First-principles data

HSE gives ZrPdGa (P63/mmc) a calculated band gap of 0.00 eV.